First-principles data

When the band of the O-H stretch of weakly hydrogen-bonded OH bonded to Hf and Si (one mode per cell) at the reacting site after the step Ge-O-H* + Hf(NMe2)4 → Ge-O-Hf(NMe2)3* + HNMe2 (earlier: GeCl4 binds at O-H and loses Cl as HCl, then H2O replaces the grafted group's Cl with OH, releasing HCl (three times)) on hydroxylated (101) face of α-cristobalite SiO2 with 4.9 OH nm⁻² present as single silanols (supercell cross-section 1.6 nm²) is calculated with PBEsol (remark: such values missed their lab check in r2SCAN+rVV10; the product may have lower forms), the harmonic frequency ω is 3521 cm⁻¹. We ran r2SCAN+rVV10 on a gain peak (mostly the antisymmetric P-H stretch of PH2 bonded to Ge) in the infrared difference spectrum (after less before, reacting groups only, field normal to the surface, 20 cm-1 line width) of the step PH3(g) → PH2* + H* (at the two atoms of one dimer (bare Ge and bare Ge)) on bare Ge(001)-2×1 (supercell cross-section 2.6 nm²) (remark: the product may have lower forms) and found that its harmonic frequency ω is 2360 cm⁻¹. When the band of the Hf-Cl stretch of Cl bonded to Hf (one mode per cell) at the reacting site after the step MoCl5 → MoCl4* + Cl* on clean (-111) surface of HfO2 in the monoclinic phase (supercell cross-section 1.3 nm²) is calculated with r2SCAN+rVV10 (remark: such values missed their lab check in r2SCAN+rVV10; the product may have lower forms; less sure, as it couples to atoms that were held), the harmonic frequency ω is 332 cm⁻¹. When the band of the rock of CH3 bonded to Si (mixed with the antisymmetric Si-C stretch of CH3 bonded to Si; the 2nd highest in wavenumber of 3 such; 2 modes per cell) at the reacting site before the step SiMe3* → SiMe2* + Me* (earlier: SiMe3(NMe2) dissociates at its bond to NMe2) on clean Ir(111) (supercell cross-section 1.0 nm²) is calculated with r2SCAN+rVV10 (remark: such values missed their lab check in r2SCAN+rVV10), the intensity-weighted band centre (harmonic) is 724 cm⁻¹. We ran rev-vdW-DF2 on the band of the wag of CH2 bonded to O and Ru (one mode per cell) at the reacting site after the step OMe* → H2C=O* + H* (earlier: OMe is adsorbed alone) on clean Ru(0001) (supercell cross-section 1.0 nm²) (remark: such values missed their lab check in r2SCAN+rVV10; the product may have lower forms) and found that its harmonic frequency ω is 1096 cm⁻¹. We ran r2SCAN+rVV10 on the band of the bend of OH bonded to three Mo (mixed with the Mo-O stretch of OH bonded to three Mo; the lower in wavenumber of 2 such; one mode per cell) at the reacting site after the step H2O → OH* + H* (H2O dissociates at a bond to H) on O/Mo(110) (2×1), 0.5 ML in threefold hollow sites (supercell cross-section 1.1 nm²) (remark: such values missed their lab check in r2SCAN+rVV10; the product may have lower forms) and found that its harmonic frequency ω is 593 cm⁻¹ and its harmonic frequency of the deuterated isotopologue (D replacing H) is 485 cm⁻¹. We ran PBEsol on the band of the bend of OH bonded to two Al (mixed with the rock of CH3 bonded to Al; the 2nd highest in wavenumber of 3 such; 2 modes per cell) at the reacting site after the step O-SiMe3* + Al2Me6 → O-Al2Me5* + SiMe4 (earlier: SiMe3(NMe2) binds at O-H and loses NMe2 as HNMe2) on hydroxylated α-Al2O3(0001), with 15.3 bridging OH per nm² (1.4 nm² cell) (remark: such values missed their lab check in r2SCAN+rVV10; the product may have lower forms; less sure, as it couples to atoms that were held) and found that its intensity-weighted band centre (harmonic) is 847 cm⁻¹. When a missing Ca atom complexed with a H interstitial defect (V_Ca–H_i) in α-CaF2 (charge -1, C2v symmetry, local vibrational mode: the highest of 4, a bend or wag of H across its bonds to F and F) is calculated with RPBE at r2SCAN's lattice, the harmonic wavenumber for a supercell of 72 lattice sites with single-k-point sampling is 1388 cm⁻¹. We ran PBEsol on the band of the N-H stretch of hydrogen-bonded NH2 bonded to Hf and Si (the higher in wavenumber of 2 such; one mode per cell) at the reacting site before the step N-H* + N-Hf(NH2)3* → (N)2Hf(NH2)2* + NH3 (earlier: HfCl4 binds at N-H and loses Cl as HCl, then NH3 replaces the grafted group's Cl with NH2, releasing HCl (three times)) on β-Si3N4(0001) surface terminated with 6.0 NH2 and 6.0 NH per nm² (supercell cross-section 1.5 nm²) (remark: such values missed their lab check in r2SCAN+rVV10) and found that its harmonic frequency ω is 3119 cm⁻¹. When the band of the C-C stretch of CH bonded to two C and Hf (mixed with the bend of CH bonded to two C and Hf; C-C stretch of CH3 bonded to C; the 3rd highest in wavenumber of 3 such; one mode per cell) at the reacting site after the step Si-H* + Hf(MeCp)2Me(OMe) → Si-Hf(MeCp)2(OMe)* + CH4 on 2×1-reconstructed (100) face of silicon with one hydrogen atom chemisorbed on every dimer atom (supercell cross-section 1.2 nm²) is calculated with r2SCAN+rVV10 (remark: the product may have lower forms), the harmonic frequency ω is 1264 cm⁻¹ and the harmonic frequency of the deuterated isotopologue (D replacing H) is 1218 cm⁻¹. We ran r2SCAN on a H interstitial defect complexed with a H interstitial defect (H_i–H_i) in ordered Hf0.5Zr0.5O2 in No. 7 (polar orthorhombic phase, Hf and Zr in alternate (001) planes, charge -2, C1 symmetry, local vibrational mode: the highest of 6) and found that its harmonic frequency ω is 1673 cm⁻¹, its harmonic wavenumber for a supercell of 96 lattice sites with single-k-point sampling is 1672 cm⁻¹ and its harmonic wavenumber with deuterium substituted for both of the defect's hydrogen atoms is 1195 cm⁻¹. When a Cl dopant on a S site complexed with a N dopant on a S site (ClS–NS) in 2H-MoS2 in No. 194 (2H polytype, at the measured lattice, charge -1, Cs symmetry, local vibrational mode: the highest of 4) is calculated with HSE06, the harmonic frequency ω is 600 cm⁻¹.